W2MoGe3Si3 [Cm], (010) surface, 7.0 Å film by PBEsol -> work function 4.33 eV
orthorhombic TiMoSe4 [Pmma, orthorhombic], two-dimensional structure, 3 layers thick by LDA -> work function 5.84 eV
Fe3Ni2, (001)-oriented film, film thickness ca. 13 Å, Miller indices {100} in the underlying tetragonal lattice, Co substitution at the outermost Ni positions by PBEsol -> work function 4.31 eV
Ge2SSe, Al-on-Ge substitution (next to 2 S and 1 Se) in a sheet, dopant: Al, 6.25% by PBEsol (remark: doubtful) -> work function 4.05 eV